Within r²SCAN, Ir3Zn7 [C2/m] is found to have a states at the Fermi level per eV per atom of its element (Ir 5d) of 0.39 and a states at the Fermi level per eV per atom of its element (Zn 3d) of 0.008.
YPd<sub>6</sub>Zn [P4/mmm] was studied in r²SCAN, where its states at the Fermi level per eV per atom of its element (Y 4d) equals 0.59, its states at the Fermi level per eV per atom of its element (Pd 4d) equals 0.89 and its states at the Fermi level per eV per atom of its element (Zn 3d) equals 0.015.
Within r²SCAN, RaHg<sub>5</sub> [P6/mmm] is found to have a states at the Fermi level per eV per atom of its element (Ra 6d) of 0.51 and a states at the Fermi level per eV per atom of its element (Hg 5d) of 0.005.
MgTi3Zn6 [P21/m] was studied in r²SCAN, where its states at the Fermi level per eV per atom of its element (Ti 3d) equals 0.80 and its states at the Fermi level per eV per atom of its element (Zn 3d) equals 0.009.
Within r²SCAN, ZrSn2 [Fddd] is found to have a states at the Fermi level per eV per atom of its element (Zr 4d) of 0.65, a states at the Fermi level per eV per atom of its element (Sn 5s) of 0.019 and a states at the Fermi level per eV per atom of its element (Sn 5p) of 0.15.
Sr<sub>2</sub>Cu<sub>3</sub>Zn [Fmmm] was studied in r²SCAN, where its states at the Fermi level per eV per atom of its element (Sr 4d) equals 0.57, its states at the Fermi level per eV per atom of its element (Cu 3d) equals 0.068 and its states at the Fermi level per eV per atom of its element (Zn 3d) equals 0.006.
Y<sub>3</sub>Ir<sub>2</sub>Si<sub>4</sub> [C2/m] was studied in r²SCAN, where its states at the Fermi level per eV per atom of its element (Y 4d) equals 0.59, its states at the Fermi level per eV per atom of its element (Ir 5d) equals 0.35 and its states at the Fermi level per eV per atom of its element (Si 3p) equals 0.18.
Within r²SCAN+rVV10, Cs3HgBr6 [Cmc21] is found to have a states at the Fermi level per eV per atom of its element (Hg 5d) of 0.00 and a states at the Fermi level per eV per atom of its element (Br 4p) of 0.071.